First-principles data

According to r2SCAN, HfWO5 in Pm, #6 (remark: doubtful: it includes the strain energy of another functional's geometry) has an energy of formation of -2.86 eV/atom.
At the PBEsol level, TiPdSi2 in Pmmm shows an energy of formation of -0.61 eV/atom.
According to PW91, In2GaAlS6 in P-6m2, #187 has an energy of formation of -0.63 eV/atom.
According to revPBE, Bi2ScAlO6 in P4/mmm, #123 has an energy of formation of -1.92 eV/atom.
According to PBE, NaAg2PS4 in P-42c, #112 (remark: doubtful: it includes the strain energy of another functional's geometry) has an energy of formation of -0.35 eV/atom.
At the MACE-MPA-0 (machine-learned potential) level, MnFePt3Ni3 in P4mm, #99 shows an energy of formation of -0.19 eV/atom.
According to PBE, TlAlSiO4 in P63, #173 has an energy of formation of -2.51 eV/atom.
According to LAK, rock-salt titanium mononitride has an energy of formation of -1.82 eV/atom. As measured, TiN (Fm-3m) has a formation enthalpy of -337.6 kJ/mol (osbornite, 298 K).
At the r2SCAN level, α-cristobalite silicon dioxide (remark: doubtful: it includes the strain energy of another functional's geometry) shows an energy of formation of -3.05 eV/atom. Experiment gives it a formation enthalpy of -909.5 kJ/mol, or -3.142 eV/atom (α-cristobalite, 298 K).
According to LDA, BaPbHfZrO6 in Pmmm (remark: doubtful: it includes the strain energy of another functional's geometry) has an energy of formation of -3.26 eV/atom.
According to r2SCAN, Sn2Zn3As2O2 in I4/mmm has an energy of formation of -0.52 eV/atom.
At the PET-MAD-S 1.6 (machine-learned potential) level, TiPt2S6 in P-3m1, #164 (remark: doubtful: it includes the strain energy of another functional's geometry) shows an energy of formation of -0.82 eV/atom.
At the PBEsol level, cadmium chromium selenide spinel (remark: doubtful: it includes the strain energy of another functional's geometry) shows an energy of formation of -0.48 eV/atom.
At the r2SCAN level, CeB3C3 in R3m (remark: doubtful: it includes the strain energy of another functional's geometry) shows an energy of formation of -0.20 eV/atom.
According to LDA, Li6MnCl8 in Fm-3m, #225 has an energy of formation of -1.82 eV/atom.
According to SCAN, Sc6VTe2 in P-62m, #189 (remark: doubtful: it includes the strain energy of another functional's geometry) has an energy of formation of -0.59 eV/atom.